1. the reaction Ru(dmpd)2* → Ru(dmpd)* + dmpd* on Ru(0001) precovered with 5.0 H per nm², 1.59 nm² cell, dmpd: 2,4-dimethylpentadienyl: rev-vdW-DF2 (remark: this method missed its lab check on clean surfaces' barriers; the barrier may be far too high, as the path may not begin at the reactant's lowest pose; the search may have missed a lower arrangement of the layer; the clean surface's value is doubtful; the clean surface was searched harder than the layer; DFT didn't follow the whole path; the saddle is mainly another motion than the bond's breaking; it binds differently on the clean surface) transition-state destabilization relative to the clean surface, both energies referenced to the gas (positive = less stable) 0.67 eV